First-principles data

With Boltzmann equation in PET-MAD, on a structure that the potential relaxed and DFT didn't, we obtain for ZnAcAsO (P4/nmm, No. 129) (temperature: 300) a share of the lattice thermal conductivity that is tunnelling between modes at 300 K by the Boltzmann equation in a learned potential of 1.91 %, a share of the heat-carrying phonons' scattering that is by four-phonon collisions at 300 K by the Boltzmann equation in a learned potential of 9.7 %, a free path beyond which half of the heat is carried at 300 K by the Boltzmann equation in a learned potential of 20.0 nm, a lattice thermal conductivity along a at 300 K by the Boltzmann equation in a learned potential of 6.09 W/(m K), a lattice thermal conductivity along b at 300 K by the Boltzmann equation in a learned potential of 6.09 W/(m K) and a lattice thermal conductivity along c at 300 K by the Boltzmann equation in a learned potential of 1.78 W/(m K). Calculations on AlLiSiS$_{4}$ (I-4, No. 82) with HSE06 yield a calculated band gap of 4.30 eV. With HSE06 with independent particles, at long wavelengths, we obtain for Ti3SnO7 (P21/m) (wavelength: 193) a long-wave refractive index by independent particles on HSE06's bands of 2.29 and a long-wave birefringence by independent particles on HSE06's bands of 0.076. Calculations on Y4Al2O9 (P21/c) with r²SCAN0 yield a calculated band gap of 7.17 eV. Calculations on Re5Os8Cu (P-6m2) with r2SCAN yield a density of 21.10 g/cm³, an energy above competing phases of 75 meV/atom, a cohesive energy of 7.63 eV/atom and a states at Fermi level of 0.53 per eV per atom. With r²SCAN+rVV10, we obtain for CsSbTeSe$_{3}$ (P-1, No. 2) a density of 4.89 g/cm³, an energy above competing phases of 49 meV/atom and a cohesive energy of 2.89 eV/atom. With r²SCAN+U, we obtain for TiMnO$_{4}$ (Pmc2$_{1}$, No. 26) a net magnetic moment of 0.50 μB per atom. With r2SCAN, we obtain for ScMgRhSn (F-43m) a density of 6.81 g/cm³ and a cohesive energy of 4.23 eV/atom.